DFT results

At the r2SCAN level, Na3LiC4N4 (Pm) shows an energy of formation of -0.3 eV per atom.

At the LDA level, Bi3SbSe8 (P1) (remark: doubtful: it includes the strain energy of another functional's geometry) shows an energy of mixing from SbSe2 and BiSe2 in the C2/m structure of 0.656 meV/atom.

At the r2SCAN+rVV10 level, a neutral silver monovacancy in Ag2MnSbSe4 (Pmn21) (periodic cell with 32 atoms) shows a density of states within about 0.4 eV of the Fermi level of 0.208 states/eV per atom, a spin polarisation near the Fermi level of 8.63 %, a net spin moment of the cell of 17.15 μB and a largest spin moment on one atom of 4.328 μB.

At the HSE06 level, a neutral antimony monovacancy (next to 10 Ti) in Ti10CuSb5 (C2) (32-atom supercell, referenced to the pure elements) (remark: doubtful: it includes the strain energy of another functional's geometry) shows a defect formation energy of 4.4 eV.

According to PBEsol, a (100)-oriented LiEuO2 surface (Pnma) (5.6-Å-thick slab) has a net moment of 1.5 μB per atom.

According to MACE-MPA-0 (machine-learned potential), La2Si2O7 (C2/m) (remark: doubtful: the cell is unstable against strain in DFT) has a bulk modulus of 112 GPa.

At the PBEsol level, the (001) surface of RhPt2Pd8 (C2/m) (5.9 Å film) shows a work function of 5.1 eV.

According to HSE06+D3, a two-dimensional structure of CdI2-type SiS2 (3 monolayers) (remark: doubtful: two programs disagree under rVV10) has a hole mass (harmonic mean over directions) of 0.316 m_e.

At the r2SCAN+rVV10 level, a two-dimensional structure of Ni5AsTe2 (I4/mmm) (1 layer thick) shows an energy of formation of -0.1 eV per atom.

At the r2SCAN level, a neutral aluminum monovacancy (site 1 of 9) in Pt5NiAl9 (P3m1) (periodic cell with 45 atoms) shows a mean outward shift of the defect site's first shell of neighbours of -0.051 Å and a largest shift of a host atom of 0.061 Å.

According to r2SCAN, V substituting for Mo in Cu2MoSe4 (I-42m) (1 in 5) (remark: doubtful: it includes the strain energy of another functional's geometry) has a substitution energy of -0.4 eV.

At the r2SCAN+rVV10 level, Nb6FeRh (Pm-3) shows a density of states within about 0.4 eV of the Fermi level of 0.747 states/eV per atom.

According to HISS, a (110)-oriented Fe2PtPd surface (P4/mmm) (7.6-Å-thick slab) (remark: doubtful: it includes the strain energy of another functional's geometry) has a surface energy of 1.6 J/m².

According to SevenNet-l3i5+D3(BJ) (machine-learned potential), Be2SnGeP4 (I-4) has an energy of formation of -0.2 eV per atom.

According to HSE06, a (110)-oriented film of PdSn (thickness ≈ 10 Å, Pb substituted for the outermost Sn) has a density of states within about 0.2 eV of the Fermi level of 0.270 states/eV per atom.

According to HSE06, SrSiV2O8 (P-3) has a calculated band gap of 4.5 eV.